First-principles data

Calculations on the reaction [C4H9O3P]H* + MoF6 → [C4H9O3P]MoF5* + HF at a full inhibitor layer of butylphosphonic acid (bound by BuPO3H2 + OH* → PC4H10O3* + H2O; 3.4 per nm²), less one molecule per cell, on amorphous SiO<sub>2</sub> surface with an OH density of 4.1 nm⁻² (1.45 nm² periodic slab, gas held at 10 Pa) with transition-state theory on optB88-vdW//r2SCAN+rVV10 (remark: not checked against measurements; a higher saddle may lie on the way; from a constrained structure, not a true saddle; one patch of a glass that a learned potential made; the products lie above the transition state; the slab has a lower form; the top may be a constrained point on the way into the layer; with estimated vibrations) yield a Arrhenius activation energy of the reaction from the adsorbed state (400 °C) of 0.83 eV, a log10 of the rate constant of the reaction from the adsorbed state in s⁻¹ (400 °C) of 7.0 and a log10 of the reaction probability per collision (400 °C) of -3.2. With HSE06 ΔSCF on r2SCAN geometries, we obtain for a Zn atom (neighbours O at 1.97, 1.98, 2.11, 2.12 and 2.20 Å; nearest metal Zn at 2.83 Å) in InGaZnO<sub>4</sub> (amorphous) (pristine structure from quench run 7) (remark: not checked against measurements; a learned potential made the glass) a core-level Zn 2p binding-energy shift (relative to its element's mean in the defect-free film) of -0.26 eV.